DFT results

ωB97M-V/C-PCM//B3LYP-D4 gives the aqueous cleavage of the Ge-S bond of GeH2(OH)-SGeH3 (a cluster model of GeS2) by HF (3 further explicit waters, etchant at 1 mol/L, associative path) (remark: this method missed its lab check) a Gibbs energy barrier at 25 °C (largest rise from the reactants or any minimum reached first) of 74.8 kJ/mol and a log10 of the Eyring rate per bond in s⁻¹ (25 °C, 1 mol/L of etchant) of -0.3.

LC-ωPBE-D3(BJ)/SMD//B3LYP-D4 predicts that the aqueous wet-etch step in which two HF together break the Sn-O bond of the SnO<sub>2</sub> model Sn(OH)<sub>3</sub>-OSn(OH)<sub>3</sub> (reactants plus 3 explicit H2O, preformed etchant complex conc. 1 M, incoming group attaches to the metal first) (remark: this method missed its lab check; the metal has fewer neighbors than in many solids, so may react far more easily than its film; the metal may hold too few waters; ωB97M-V's barriers on metals are below measured ones; forms with a further bridge, which can be much lower, were left out) has a Gibbs energy barrier at 25 °C (largest rise from the reactants or any minimum reached first) of 69.1 kJ/mol and a log10 of the Eyring rate per bond in s⁻¹ (25 °C, 1 mol/L of preassociated etchant) of 0.7.

ωB97M-V/SMD//B3LYP-D4 gives the wet chemical oxidation of the Si-Ge bond in SiGe (cluster model SiH<sub>2</sub>(OH)-Ge(GeH<sub>3</sub>)<sub>3</sub>) by HO<sub>2</sub>⁻ in water (reactants plus 3 explicit H2O, etchant conc. 1 M, multistep oxidative route) (remark: this method missed its lab check; ωB97M-V's barriers for Ge and SiGe are far above those from measured etch rates) a Gibbs energy barrier at 25 °C (largest rise from the reactants or any minimum reached first) of 27.2 kJ/mol, a log10 of the Eyring rate per bond in s⁻¹ (25 °C, 1 mol/L of etchant) of 8.0 and a log10 of the second-order Eyring rate constant per bond in L mol⁻¹ s⁻¹ (25 °C, dilute limit) of 9.3.

LC-ωPBE-D3(BJ)/SMD//B3LYP-D4 gives Ge-Si scission by HF with HCl (aqueous, SiGe modeled as the cluster GeH<sub>2</sub>(SiH<sub>3</sub>)-SiH<sub>3</sub>) (3 further explicit waters, etchant at 1 mol/L, its parts already together, an alternative to the lowest path found, dissociative path) (remark: this method missed its lab check; rough, as a constrained structure stands in for a saddle; ωB97M-V's barriers for Ge and SiGe are far above those from measured etch rates) a Gibbs energy barrier at 25 °C (largest rise from the reactants or any minimum reached first) of 178.7 kJ/mol.

ωB97M-V/C-PCM//B3LYP-D4 predicts that the aqueous cleavage of the Si-O bond of Si(OH)-O at a bridgehead of the cage Si(OSiH2O)3SiH (a cluster model of SiO2) by HF with H3O⁺ (3 extra explicit H2O, [preassociated etchant] = 1 M, associative alternative to the lowest-energy path found) (remark: this method missed its lab check) has a Gibbs energy barrier at 25 °C (largest rise from the reactants or any minimum reached first) of 78.6 kJ/mol.

PBE0-D3(BJ)/SMD//B3LYP-D4 gives the aqueous Hf(OH)<sub>3</sub>-OHf(OH)<sub>3</sub> + H<sub>2</sub>SO<sub>4</sub> reaction (Hf–O cleavage, HfO<sub>2</sub> cluster model) (reactants plus 3 explicit H2O, preformed etchant complex conc. 1 M, incoming group attaches to the metal first) (remark: this method missed its lab check; the metal has fewer neighbors than in many solids, so may react far more easily than its film; the metal may hold too few waters; ωB97M-V's barriers on metals are below measured ones; forms with a further bridge, which can be much lower, were left out) a Gibbs energy barrier at 25 °C (largest rise from the reactants or any minimum reached first) of 51.1 kJ/mol and a log10 of the Eyring rate per bond in s⁻¹ (25 °C, 1 mol/L of preassociated etchant) of 3.8.

ωB97M-V/SMD//B3LYP-D4 gives Ge–Ge bond scission in the Ge model cluster GeH<sub>2</sub>(OH)–GeH<sub>3</sub> by F⁻(aq) (extra explicit waters: 3, etchant: 1 M, mechanism: associative, path: alternative to the lowest found) (remark: this method missed its lab check; rough, as a constrained structure stands in for a saddle; ωB97M-V's barriers for Ge and SiGe are far above those from measured etch rates) a Gibbs energy barrier at 25 °C (largest rise from the reactants or any minimum reached first) of 127.3 kJ/mol.

r²SCAN-D4/SMD//B3LYP-D4 predicts that the aqueous cleavage of the Si-C bond of SiF-CH2 at a corner of the cage Si4(CH2)6, whose other corners bear H (a cluster model of SiC) by F⁻ (extra explicit waters: 3, etchant: 1 M, mechanism: associative) (remark: this method missed its lab check) has a Gibbs energy barrier at 25 °C (largest rise from the reactants or any minimum reached first) of 155.2 kJ/mol and a log10 of the Eyring rate per bond in s⁻¹ (25 °C, 1 mol/L of etchant) of -14.4.

PBE0-D3(BJ)/SMD//B3LYP-D4 gives the aqueous cleavage of the Si-O bond of Si(OSiH3)(OH)2-OSiH3 (a cluster model of SiO2) by water (helped by acetic acid) (3 further explicit waters, etchant at 1 mol/L, associative path) (remark: this method missed its lab check) a Gibbs energy barrier at 25 °C (largest rise from the reactants or any minimum reached first) of 76.6 kJ/mol and a log10 of the Eyring rate per bond in s⁻¹ (25 °C, 1 mol/L of etchant) of -0.6.

ωB97M-V/C-PCM//B3LYP-D4 gives Si–N bond cleavage in Si(NH<sub>2</sub>)<sub>2</sub>F-NHSiH<sub>3</sub> (silicon nitride cluster model) via acid hydrolysis with aqueous H<sub>3</sub>O⁺ (extra explicit waters: 4, etchant: 1 M, mechanism: associative) (remark: this method missed its lab check; probably overstates the barrier, as another protonated group would leave first; ωB97M-V's Si-N barriers are far below those from measured etch rates) a Gibbs energy barrier at 25 °C (largest rise from the reactants or any minimum reached first) of 27.0 kJ/mol and a log10 of the Eyring rate per bond in s⁻¹ (25 °C, 1 mol/L of etchant) of 8.1.

PBE0-D3(BJ)/SMD//B3LYP-D4 gives the aqueous GeH<sub>2</sub>(OH)-SiH<sub>3</sub> + HF reaction (Ge–Si cleavage, SiGe cluster model) (extra explicit waters: 3, etchant: 1 M, mechanism: associative, path: alternative to the lowest found) (remark: this method missed its lab check; ωB97M-V's barriers for Ge and SiGe are far above those from measured etch rates) a Gibbs energy barrier at 25 °C (largest rise from the reactants or any minimum reached first) of 150.9 kJ/mol.

ωB97M-V/C-PCM//B3LYP-D4 gives the wet-etch reaction in which aqueous OH⁻ breaks the Ge-Ge bond of germanium modeled as a GeF<sub>3</sub>-GeH<sub>3</sub> cluster (extra explicit waters: 3, etchant: 1 M, mechanism: associative) (remark: this method missed its lab check; ωB97M-V's barriers for Ge and SiGe are far above those from measured etch rates) a Gibbs energy barrier at 25 °C (largest rise from the reactants or any minimum reached first) of 128.2 kJ/mol and a log10 of the Eyring rate per bond in s⁻¹ (25 °C, 1 mol/L of etchant) of -9.7.

PBE0-D3(BJ)/SMD//B3LYP-D4 predicts that the reaction of the H<sub>2</sub>F<sub>3</sub>⁻ anion with Si(OSiH<sub>3</sub>)(OH)<sub>2</sub>–OSiH<sub>3</sub> (model compound for SiO<sub>2</sub>) that cleaves the Si–O linkage in water (extra explicit waters: 3, etchant: 1 M, mechanism: associative) (remark: this method missed its lab check) has a Gibbs energy barrier at 25 °C (largest rise from the reactants or any minimum reached first) of 57.6 kJ/mol and a log10 of the Eyring rate per bond in s⁻¹ (25 °C, 1 mol/L of etchant) of 2.7.

ωB97M-V/SMD//B3LYP-D4 gives the aqueous oxidation of the Si-Si bond of SiH(SiH3)2-SiH3 (a cluster model of silicon) by H2O2 with H3O⁺ (3 additional explicit water molecules, 1 M preassociated etchant, single-step oxidation) (remark: this method missed its lab check) a Gibbs energy barrier at 25 °C (largest rise from the reactants or any minimum reached first) of 142.5 kJ/mol and a log10 of the Eyring rate per bond in s⁻¹ (25 °C, 1 mol/L of preassociated etchant) of -12.2.

DLPNO-CCSD(T)/CBS//B3LYP-D4 plus ωB97M-V/SMD solvation predicts that aqueous Si–Si hydrolysis of the silicon model cluster Si(SiH<sub>3</sub>)<sub>2</sub>F–SiH<sub>3</sub> (pure water, 3 explicit water molecules added, via the associative pathway) (remark: this method missed its lab check) has a Gibbs energy barrier at 25 °C (largest rise from the reactants or any minimum reached first) of 116.9 kJ/mol and a log10 of the Eyring rate per bond in s⁻¹ (25 °C, in pure water) of -7.7.

ωB97M-V/C-PCM//B3LYP-D4 gives the Si–O cleavage reaction of Si(OH)<sub>3</sub>-OH with H<sub>2</sub>F<sub>3</sub>⁻ (solvent: water) (extra explicit waters: 3, etchant: 1 M, mechanism: associative) (remark: this method missed its lab check) a Gibbs energy barrier at 25 °C (largest rise from the reactants or any minimum reached first) of 51.9 kJ/mol and a log10 of the Eyring rate per bond in s⁻¹ (25 °C, 1 mol/L of etchant) of 3.7.

ωB97M-V/SMD//B3LYP-D4 gives the aqueous cleavage of the Si-N bond of Si(NHSiH3)2(OH)-NHSiH3 (a cluster model of silicon nitride) by HCl (3 further explicit waters, etchant at 1 mol/L, its parts already together, associative path) (remark: this method missed its lab check; ωB97M-V's Si-N barriers are far below those from measured etch rates) a Gibbs energy barrier at 25 °C (largest rise from the reactants or any minimum reached first) of 42.3 kJ/mol and a log10 of the Eyring rate per bond in s⁻¹ (25 °C, 1 mol/L of preassociated etchant) of 5.4.

ωB97M-V/C-PCM//B3LYP-D4 gives the aqueous cleavage of the Si-H bond of Si(SiH3)3-H (a cluster model of silicon) by acid hydrolysis with H3O⁺ (3 further explicit waters, etchant at 1 mol/L, direct path with no adduct) (remark: this method missed its lab check; probably too high, as the hydronium must stay beside the bond) a Gibbs energy barrier at 25 °C (largest rise from the reactants or any minimum reached first) of 141.1 kJ/mol and a log10 of the Eyring rate per bond in s⁻¹ (25 °C, 1 mol/L of etchant) of -11.9.

PBE0-D3(BJ)/SMD//B3LYP-D4 gives the aqueous cleavage of the Si-O bond of Si(OSi(OH)3)(OH)2-OSi(OH)3 (a cluster model of SiO2) by HF with H3O⁺ (3 extra explicit H2O, [preassociated etchant] = 1 M, associative alternative to the lowest-energy path found) (remark: this method missed its lab check) a Gibbs energy barrier at 25 °C (largest rise from the reactants or any minimum reached first) of 55.5 kJ/mol.

r²SCAN-D4/SMD//B3LYP-D4 gives the aqueous cleavage of the Si-N bond of Si(OH)2F-NHSiH3 (a cluster model of silicon nitride) by HF with H3O⁺ (3 further explicit waters, etchant at 1 mol/L, its parts already together, associative path) (remark: this method missed its lab check; ωB97M-V's Si-N barriers are far below those from measured etch rates) a Gibbs energy barrier at 25 °C (largest rise from the reactants or any minimum reached first) of 36.9 kJ/mol and a log10 of the Eyring rate per bond in s⁻¹ (25 °C, 1 mol/L of preassociated etchant) of 6.3.

DLPNO-CCSD(T)/CBS//B3LYP-D4 plus ωB97M-V/SMD solvation predicts that Si–Si bond oxidation in SiH(SiH<sub>3</sub>)<sub>2</sub>-SiH<sub>3</sub> (Si cluster model) by aqueous ClO⁻ (one-step oxidation, [etchant] = 1 M, 3 extra explicit H2O) (remark: this method missed its lab check) has a Gibbs energy barrier at 25 °C (largest rise from the reactants or any minimum reached first) of 56.3 kJ/mol and a log10 of the Eyring rate per bond in s⁻¹ (25 °C, 1 mol/L of etchant) of 2.9.

LC-ωPBE-D3(BJ)/SMD//B3LYP-D4 gives the aqueous oxidation of the Si-Sn bond of Si(OH)3-SnH3 (a cluster model of SiGeSn) by H2O2 (3 further explicit waters, etchant at 1 mol/L, an alternative to the lowest path found, multistep oxidation) (remark: this method missed its lab check) a Gibbs energy barrier at 25 °C (largest rise from the reactants or any minimum reached first) of 118.2 kJ/mol.

r²SCAN-D4/SMD//B3LYP-D4 predicts that the aqueous cleavage of the Si-H bond of SiH(SiH3)2-H (a cluster model of silicon) by HF with H3O⁺ (3 further explicit waters, etchant at 1 mol/L, its parts already together, direct path with no adduct) (remark: this method missed its lab check) has a Gibbs energy barrier at 25 °C (largest rise from the reactants or any minimum reached first) of 91.4 kJ/mol and a log10 of the Eyring rate per bond in s⁻¹ (25 °C, 1 mol/L of preassociated etchant) of -3.2.

r²SCAN-D4/SMD//B3LYP-D4 predicts that the aqueous cleavage of the Si-N bond of Si(NH2)F2-NHSiH3 (a cluster model of silicon nitride) by HF2⁻ (3 further explicit waters, etchant at 1 mol/L, associative path) (remark: this method missed its lab check; ωB97M-V's Si-N barriers are far below those from measured etch rates) has a Gibbs energy barrier at 25 °C (largest rise from the reactants or any minimum reached first) of 27.0 kJ/mol and a log10 of the Eyring rate per bond in s⁻¹ (25 °C, 1 mol/L of etchant) of 8.1.

LC-ωPBE-D3(BJ)/SMD//B3LYP-D4 predicts that the aqueous cleavage of the Si-N bond of Si(NH2)3-NHSiH3 (a cluster model of silicon nitride) by acid hydrolysis with H3O⁺ (3 further explicit waters, etchant at 1 mol/L, an alternative to the lowest path found, associative path) (remark: this method missed its lab check; ωB97M-V's Si-N barriers are far below those from measured etch rates) has a Gibbs energy barrier at 25 °C (largest rise from the reactants or any minimum reached first) of 69.1 kJ/mol.

LC-ωPBE-D3(BJ)/SMD//B3LYP-D4 predicts that the aqueous cleavage of the Si-B bond of Si(OH)3-BH3⁻ (a cluster model of boron-doped silicon) by water (microsolvated by 3 additional waters, in pure water, direct adduct-free channel) (remark: this method missed its lab check) has a Gibbs energy barrier at 25 °C (largest rise from the reactants or any minimum reached first) of 138.3 kJ/mol and a log10 of the Eyring rate per bond in s⁻¹ (25 °C, in pure water) of -11.4.

DLPNO-CCSD(T)/CBS//B3LYP-D4 plus ωB97M-V/SMD solvation predicts that hydrolysis of the Si–N bond in the silicon nitride cluster model Si(OH)<sub>3</sub>-NH<sub>2</sub> by water in aqueous solution (no further explicit waters, etchant at 1 mol/L, associative path) (remark: this method missed its lab check; ωB97M-V's Si-N barriers are far below those from measured etch rates) has a Gibbs energy barrier at 25 °C (largest rise from the reactants or any minimum reached first) of 98.0 kJ/mol and a log10 of the Eyring rate per bond in s⁻¹ (25 °C, in pure water) of -4.4.

ωB97M-V/SMD//B3LYP-D4 predicts that neutral Si–Ge bond hydrolysis in Si(GeH<sub>3</sub>)<sub>3</sub>–GeH<sub>3</sub> (SiGe cluster model) in water (associative reaction in pure water with 3 more waters included explicitly, alternative to the lowest route found) (remark: this method missed its lab check; ωB97M-V's barriers for Ge and SiGe are far above those from measured etch rates) has a Gibbs energy barrier at 25 °C (largest rise from the reactants or any minimum reached first) of 143.9 kJ/mol.

ωB97M-V/C-PCM//B3LYP-D4 gives hydrolytic Si–N scission mediated by aqueous H<sub>3</sub>PO<sub>4</sub> in a Si(NH<sub>2</sub>)<sub>2</sub>(OH)-NH<sub>2</sub> cluster representing silicon nitride (3 extra explicit H2O, [etchant] = 1 M, second alternative to the lowest path found, associative) (remark: this method missed its lab check; ωB97M-V's Si-N barriers are far below those from measured etch rates) a Gibbs energy barrier at 25 °C (largest rise from the reactants or any minimum reached first) of 36.2 kJ/mol.

LC-ωPBE-D3(BJ)/SMD//B3LYP-D4 gives Si-N bond breaking by HF (aqueous, SiO_xN_y cluster model Si(OSiH<sub>3</sub>)<sub>3</sub>-NHSiH<sub>3</sub>) (extra explicit waters: 3, etchant: 1 M, mechanism: associative, path: alternative to the lowest found) (remark: this method missed its lab check; ωB97M-V's Si-N barriers are far below those from measured etch rates) a Gibbs energy barrier at 25 °C (largest rise from the reactants or any minimum reached first) of 64.0 kJ/mol.

ωB97M-V/SMD//B3LYP-D4 gives the aqueous cleavage of the Si-Br bond of Si(SiH3)3-Br (a cluster model of silicon after a halogen's etch) by HO2⁻ (keeping its O-O bond) (3 further explicit waters, etchant at 1 mol/L, an alternative to the lowest path found, associative path) (remark: this method missed its lab check; rough, as a constrained structure stands in for a saddle) a Gibbs energy barrier at 25 °C (largest rise from the reactants or any minimum reached first) of 34.1 kJ/mol.

ωB97M-V/SMD//B3LYP-D4 gives aqueous Si–Si hydrolysis of the silicon model cluster Si(OH)<sub>3</sub>–SiH<sub>2</sub>OH (pure water, 3 explicit water molecules added, via the associative pathway) (remark: this method missed its lab check) a Gibbs energy barrier at 25 °C (largest rise from the reactants or any minimum reached first) of 106.6 kJ/mol and a log10 of the Eyring rate per bond in s⁻¹ (25 °C, in pure water) of -5.9.